{"formula": "zinc blende aluminum monophosphide", "case": "O on the P site, charge -1, O relaxed off the site, no free-carrier scattering", "xc": "r2SCAN + T-matrix and Boltzmann transport", "remark": "this method missed its lab check on dopants that give free carriers; the defect's scattering is probably a little low", "number density of defects degrading the 300 K lattice thermal conductivity by 10% [cm^-3]": 6.9e+18, "number density of defects degrading the 300 K lattice thermal conductivity by 50% [cm^-3]": 8.4e+19}
{"formula": "ZB indium monophosphide", "case": "Sb on the In site, neutral", "xc": "PBEsol (partly with r2SCAN force constants) + T-matrix and Boltzmann transport", "remark": "the same calculation in r2SCAN missed its lab check; from a small supercell, whose images affect the defect strongly; the force constants are rough", "number density of defects degrading the 300 K lattice thermal conductivity by 10% [cm^-3]": 5.9e+17, "number density of defects degrading the 300 K lattice thermal conductivity by 50% [cm^-3]": 1.9e+19}
{"formula": "rutile GeO2", "sg": "P42/mnm", "case": "Si on Ge's site, neutral, averaged over directions", "xc": "HSE06 (partly with r2SCAN force constants) + T-matrix and Boltzmann transport", "remark": "the same calculation in r2SCAN missed its lab check", "number density of defects degrading the 300 K lattice thermal conductivity by 10% [cm^-3]": 1.5e+20}
{"formula": "zinc blende Ge0.5Si0.5", "sg": "F-43m, #216", "case": "Sn on the Ge site, ordered model, neutral", "xc": "r2SCAN + T-matrix and Boltzmann transport", "remark": "this method missed its lab check; the real, disordered material conducts heat much less well", "number density of defects degrading the 300 K lattice thermal conductivity by 10% [cm^-3]": 8.3e+18, "number density of defects degrading the 300 K lattice thermal conductivity by 50% [cm^-3]": 1.4e+20}
{"formula": "rutile tin(IV) oxide", "case": "Y on the Sn site, charge -1, no free-carrier scattering, averaged over directions", "xc": "PBEsol (partly with r2SCAN force constants) + T-matrix and Boltzmann transport", "remark": "the same calculation in r2SCAN missed its lab check on dopants that give free carriers; the defect's scattering is probably a little low", "number density of defects degrading the 300 K lattice thermal conductivity by 10% [cm^-3]": 6.6e+19}
{"formula": "beta-Ga2O3", "sg": "C2/m", "case": "Ca on Ga's site, octahedral Ga site, charge -1, no free-carrier scattering, averaged over directions", "xc": "PBEsol (partly with r2SCAN force constants) + T-matrix and Boltzmann transport", "remark": "the same calculation in r2SCAN missed its lab check on dopants that give free carriers; the defect's scattering is probably a little low", "number density of defects degrading the 300 K lattice thermal conductivity by 10% [cm^-3]": 9.2e+19}
{"formula": "wurtzite aluminium nitride", "case": "La on the Al site, neutral, averaged over directions", "xc": "PBEsol (partly with r2SCAN force constants) + T-matrix and Boltzmann transport", "remark": "the same calculation in r2SCAN missed its lab check; from a small supercell, whose images affect the defect strongly", "number density of defects degrading the 300 K lattice thermal conductivity by 10% [cm^-3]": 1.6e+18, "number density of defects degrading the 300 K lattice thermal conductivity by 50% [cm^-3]": 3.5e+19}
{"formula": "carbon", "sg": "Fd-3m, #227", "case": "substitutional Se atom, charge +2, no free-carrier scattering", "xc": "HSE06 (partly with r2SCAN force constants) + T-matrix and Boltzmann transport", "remark": "the same calculation in r2SCAN missed its lab check on dopants that give free carriers; from a small supercell, whose images affect the defect strongly", "number density of defects degrading the 300 K lattice thermal conductivity by 10% [cm^-3]": 1.2e+18, "number density of defects degrading the 300 K lattice thermal conductivity by 50% [cm^-3]": 2.1e+19}
{"formula": "wurtzite zinc monoxide", "case": "Er on the Zn site, charge +1, no free-carrier scattering, averaged over directions", "xc": "PBEsol (partly with r2SCAN force constants) + T-matrix and Boltzmann transport", "remark": "the same calculation in r2SCAN missed its lab check on dopants that give free carriers; the defect's scattering is probably a little low", "number density of defects degrading the 300 K lattice thermal conductivity by 10% [cm^-3]": 7e+18, "number density of defects degrading the 300 K lattice thermal conductivity by 50% [cm^-3]": 1.5e+20}
{"formula": "cubic diindium trioxide", "case": "Mo on the In site, C2-symmetric In site, charge +3, no free-carrier scattering", "xc": "HSE06 (partly with r2SCAN force constants) + T-matrix and Boltzmann transport", "remark": "the same calculation in r2SCAN missed its lab check on dopants that give free carriers; the defect's scattering is probably a little low", "number density of defects degrading the 300 K lattice thermal conductivity by 10% [cm^-3]": 3.8e+19, "number density of defects degrading the 300 K lattice thermal conductivity by 50% [cm^-3]": 7.5e+20}
{"formula": "α-aluminum(III) oxide", "sg": "R-3c, #167", "case": "Ce on the Al site, charge +1, no free-carrier scattering, averaged over directions", "xc": "HSE06 (partly with r2SCAN force constants) + T-matrix and Boltzmann transport", "remark": "the same calculation in r2SCAN missed its lab check on dopants that give free carriers; the defect's scattering is probably a little low; may not be converged in the phonon mesh", "number density of defects degrading the 300 K lattice thermal conductivity by 10% [cm^-3]": 1.4e+19, "number density of defects degrading the 300 K lattice thermal conductivity by 50% [cm^-3]": 2.3e+20}
{"formula": "4H-carborundum", "case": "Na on the C site, 4H polytype, hexagonal (h) C site, charge +3, Na relaxed off the site, like an interstitial beside a vacancy, no free-carrier scattering, averaged over directions", "xc": "r2SCAN + T-matrix and Boltzmann transport", "remark": "this method missed its lab check on dopants that give free carriers; the defect's scattering is probably a little low", "number density of defects degrading the 300 K lattice thermal conductivity by 10% [cm^-3]": 1.6e+18, "number density of defects degrading the 300 K lattice thermal conductivity by 50% [cm^-3]": 3.3e+19}
{"formula": "boron nitride", "sg": "F-43m, #216", "case": "As on the N site, charge +2, no free-carrier scattering", "xc": "r2SCAN + T-matrix and Boltzmann transport", "remark": "this method missed its lab check on dopants that give free carriers; the defect's scattering is probably a little low; rough, as its electronic state depends on the k-points; the force constants are rough", "number density of defects degrading the 300 K lattice thermal conductivity by 10% [cm^-3]": 1.6e+18, "number density of defects degrading the 300 K lattice thermal conductivity by 50% [cm^-3]": 2.7e+19}
{"formula": "monoclinic HfO2", "sg": "P21/c", "case": "Al on Hf's site, charge -1, no free-carrier scattering, averaged over directions", "xc": "HSE06 (partly with r2SCAN force constants) + T-matrix and Boltzmann transport", "remark": "the same calculation in r2SCAN missed its lab check on dopants that give free carriers; the defect's scattering is probably a little low; the host's anharmonic force constants fit less well than usual", "number density of defects degrading the 300 K lattice thermal conductivity by 10% [cm^-3]": 6e+19, "number density of defects degrading the 300 K lattice thermal conductivity by 50% [cm^-3]": 9.1e+20}
{"formula": "zinc blende gallium monoarsenide", "sg": "F-43m, #216", "case": "Bi on the As site, neutral", "xc": "r2SCAN + T-matrix and Boltzmann transport", "remark": "this method missed its lab check", "number density of defects degrading the 300 K lattice thermal conductivity by 10% [cm^-3]": 6.3e+18, "number density of defects degrading the 300 K lattice thermal conductivity by 50% [cm^-3]": 1.5e+20}
{"formula": "zinc blende gallium(III) antimonide", "case": "P on the Ga site, neutral", "xc": "PBEsol (partly with r2SCAN force constants) + T-matrix and Boltzmann transport", "remark": "the same calculation in r2SCAN missed its lab check; rough, as its electronic state depends on the k-points; the host's gap nearly or wholly closes in this functional; the force constants are rough", "number density of defects degrading the 300 K lattice thermal conductivity by 10% [cm^-3]": 1.3e+18, "number density of defects degrading the 300 K lattice thermal conductivity by 50% [cm^-3]": 3.7e+19}